{"compound": "monoclinic C4H3KN2O2S", "space_group": "No. 13", "method": "r2SCAN+rVV10 shifted to the HSE06 gap", "direct absorption onset at α = 1 μm⁻¹ [eV]": 4.13, "calculated onset–gap separation (E_onset − E_gap) [eV]": 0.00, "direct absorption onset at α = 10 μm⁻¹ [eV]": 4.20, "direct optical absorption coefficient α at λ = 589 nm [per μm]": 0.00, "ideal solar cell efficiency η (thickness L = 0.5 μm, direct absorption) [%]": 0.0}
{"compound": "monoclinic K2BrF8", "space_group": "No. 12", "method": "r2SCAN shifted to the HSE06 gap", "direct absorption onset at α = 1 μm⁻¹ [eV]": 4.17, "calculated onset–gap separation (E_onset − E_gap) [eV]": 0.25, "direct absorption onset at α = 10 μm⁻¹ [eV]": 4.89, "direct optical absorption coefficient α at λ = 589 nm [per μm]": 0.00, "ideal solar cell efficiency η (thickness L = 0.5 μm, direct absorption) [%]": 0.0}